DFT results

When wurtzite AlN with Zn on 16.7% of the cation sites and Si on 16.7% of the cation sites ((0001) film at +1% biaxial strain, one quasi-random Al32Zn8Si8N48 cell, single domain) is calculated with r²SCAN+rVV10, the clamped-ion piezoelectric constant e33 is -0.51 C/m², the internal-strain part of the piezoelectric constant e33 is 1.87 C/m² and the clamped-ion elastic constant C33 is 473 GPa.